First-principles data

[DFT-r2SCAN] MgTiN2 (I41/amd): electron mass (in the ab plane) = 0.23 m_e, electron mass (along c) = 2.3 m_e
[r2SCAN+rVV10] C₈H₇N₃O₄ (P-1): electron mass (at 11° from the normal to the bc plane) = 3.2 m_e, electron mass (at 25° from [110]) = 6.0 m_e, electron mass (at 16° from [01−1]) = 21 m_e
[DFT-r2SCAN] RbLiPbO3 (P21/m): electron mass (along b) = 0.41 m_e, electron mass (at 12° from [101]) = 0.44 m_e, electron mass (at 10° from [10−1]) = 0.65 m_e
[DFT-r2SCAN] BNa₃O₇SiSn (P2₁/m): electron mass (along b) = 0.45 m_e, electron mass (at 20° from [101]) = 0.52 m_e, electron mass (at 9° from [10−1]) = 0.56 m_e